Computed values

formula & case & theory & remark & result \\
\hline
atomic N adsorbed on 4H-SiC(0001), with one H on each top Si atom & adsorbate loading of 1.02 per nm² & r2SCAN+rVV10 & at best metastable, as a reacted form is lower in r2SCAN+rVV10; a bond of the surface opens & shortest bond from adsorbate N to surface Si 1.75 Å; shortest bond from adsorbate N to surface C 1.44 Å \\
SiHN(CH$_{3}$)$_{2}$ on the Si-terminated C49-TiSi$_{2}$(021) surface (a < c < b) & - & rev-vdW-DF2 & - & shortest bond from adsorbate N to surface Si 1.98 Å; shortest bond from adsorbate Si to surface Si 2.37 Å; shortest bond from adsorbate Si to surface Ti 2.53 Å; longest C-N bond length within the adsorbate 1.49 Å; N-Si bond length within the adsorbate 1.90 Å; Si-H bond length within the adsorbate 1.50 Å \\
HNMe2 adsorbed on bare CoSi2(111), ending in a Si-Co-Si trilayer & coverage 0.91 per nm², intact & vdW-DF2 & - & shortest bond from adsorbate N to surface Si 2.12 Å \\
SiI$_{3}$N(CH$_{3}$)$_{2}$ surface species on an WSi$_{2}$(112) slab (tetragonal, Si-terminated) & - & rev-vdW-DF2 & - & shortest bond from adsorbate N to surface Si 2.15 Å; C-N bond length within the adsorbate 1.50 Å; N-Si bond length within the adsorbate 1.84 Å; longest Si-I bond length within the adsorbate 2.48 Å \\
SiCl3N(C(CH3)(NCH3))(CH3) adsorbed on Si-terminated MnP-type RhSi(011) (axes b < a < c) & - & rev-vdW-DF2 & a lower, chelated state may have been missed & shortest bond from adsorbate N to surface Si 1.94 Å; longest C-N bond length within the adsorbate 1.49 Å; C-C bond length within the adsorbate 1.50 Å; N-Si bond length within the adsorbate 1.76 Å; longest Si-Cl bond length within the adsorbate 2.05 Å \\
SiN adsorption on Ni-terminated δ-Ni$_{2}$Si(100), axes ordered b < a < c & - & rev-vdW-DF2 & - & shortest bond from adsorbate N to surface Si 1.73 Å; shortest bond from adsorbate N to surface Ni 1.93 Å; shortest bond from adsorbate Si to surface Ni 2.23 Å; shortest bond from adsorbate Si to surface Si 2.72 Å; N-Si bond length within the adsorbate 1.71 Å \\
N2H4 adsorbed on bare Si(100), with buckled dimers (p(2×2)) & coverage 0.85 per nm², intact & r2SCAN+rVV10 & at best metastable, as a reacted form is lower in r2SCAN+rVV10 & shortest bond from adsorbate N to surface Si 1.94 Å; largest change in N-N bond length on adsorption 0.028 Å; largest change in N-H bond length on adsorption 0.012 Å \\
SiH2N(CH3)2 adsorbed on Si-terminated PtSi(011) (axes b < a < c) & - & rev-vdW-DF2 & - & shortest bond from adsorbate N to surface Si 1.91 Å; shortest bond from adsorbate Si to surface Pt 2.38 Å; shortest bond from adsorbate Si to surface Si 2.84 Å; longest C-N bond length within the adsorbate 1.50 Å; N-Si bond length within the adsorbate 1.93 Å; longest Si-H bond length within the adsorbate 1.50 Å \\
NH surface species on a Mo$_{3}$Si(110) slab with silicon termination & - & rev-vdW-DF2 & - & shortest bond from adsorbate N to surface Si 1.76 Å; shortest bond from adsorbate N to surface Mo 2.15 Å; N-H bond length within the adsorbate 1.02 Å \\
pyridine adsorbed on dried amorphous SiO2, with strained, exposed Si and 1.4 free OH per nm² & molecularly adsorbed at 0.69 per nm² & r2SCAN+rVV10 & one small patch, and a learned potential made the glass; the surface is metastable, as it has a lower form & shortest bond from adsorbate N to surface Si 1.89 Å; largest change in C-N bond length on adsorption 0.010 Å \\
SiClN(CH$_{3}$)$_{2}$/MoSi$_{2}$(10-11) (hexagonal phase, Si termination) & - & rev-vdW-DF2 & - & shortest bond from adsorbate N to surface Si 1.96 Å; shortest bond from adsorbate Si to surface Mo 2.59 Å; shortest bond from adsorbate Si to surface Si 2.62 Å; C-N bond length within the adsorbate 1.49 Å; N-Si bond length within the adsorbate 1.96 Å; Si-Cl bond length within the adsorbate 2.12 Å \\
SiHN(CH$_{3}$)$_{2}$ adsorbed on CoSi(100) exposing both Co and Si atoms & - & rev-vdW-DF2 & - & shortest bond from adsorbate N to surface Si 1.95 Å; shortest bond from adsorbate Si to surface Co 2.18 Å; shortest bond from adsorbate Si to surface Si 2.48 Å; C-N bond length within the adsorbate 1.48 Å; N-Si bond length within the adsorbate 1.92 Å; Si-H bond length within the adsorbate 1.50 Å \\